NaIn<sub>3</sub> (space group Pm-3m, No. 221), neutral O interstitial defect, periodic cell with 32 atoms by BEEF-vdW → average DOS within approximately ±0.4 eV of the Fermi level 0.399 states/eV per atom
A15 Nb<sub>3</sub>Te, Li replacing Nb, site fraction 1/24 by r2SCAN+rVV10 → average DOS within approximately ±0.4 eV of the Fermi level 0.521 states/eV per atom
Co<sub>12</sub>Al<sub>11</sub>CdSi<sub>6</sub> (space group P31m, No. 157) by DFT-PBEsol → average DOS within approximately ±0.4 eV of the Fermi level 0.606 states/eV per atom
Pb2Sn2SSe3 (space group C2/m) by DFT-HSE06 → theoretical energy band gap 0.24 eV